Calculated properties

- SrH2 in P4/nmm, temperature: 300, doping: 20: scattering in proportion to the density of states in r2SCAN with spin-orbit coupling thermopower at room temperature for electron doping of 10²⁰ cm⁻³ in the DOS scattering model -108 uV/K, Seebeck coefficient at room temperature and a hole concentration of 10²⁰ cm⁻³ (scattering rate proportional to the DOS) 114 uV/K
- Na2PtH6 in Fm-3m, temperature: 300, doping: 20: scattering in proportion to the density of states in r2SCAN with spin-orbit coupling thermopower at room temperature for electron doping of 10²⁰ cm⁻³ in the DOS scattering model -81 uV/K, Seebeck coefficient at room temperature and a hole concentration of 10²⁰ cm⁻³ (scattering rate proportional to the DOS) 211 uV/K
- TiCoBeAl in F-43m, temperature: 300, doping: 20: scattering in proportion to the density of states in r2SCAN thermopower at room temperature for electron doping of 10²⁰ cm⁻³ in the DOS scattering model -251 uV/K, Seebeck coefficient at room temperature and a hole concentration of 10²⁰ cm⁻³ (scattering rate proportional to the DOS) 269 uV/K
- CuGeSiP3 in Cc, temperature: 300, doping: 20: scattering in proportion to the density of states in r2SCAN with spin-orbit coupling thermopower at room temperature for electron doping of 10²⁰ cm⁻³ in the DOS scattering model -78 uV/K, Seebeck coefficient at room temperature and a hole concentration of 10²⁰ cm⁻³ (scattering rate proportional to the DOS) 120 uV/K
- TiRuRhIn in R-3m, temperature: 300, doping: 20: scattering in proportion to the density of states in r2SCAN with spin-orbit coupling thermopower at room temperature for electron doping of 10²⁰ cm⁻³ in the DOS scattering model 28 uV/K, Seebeck coefficient at room temperature and a hole concentration of 10²⁰ cm⁻³ (scattering rate proportional to the DOS) 29 uV/K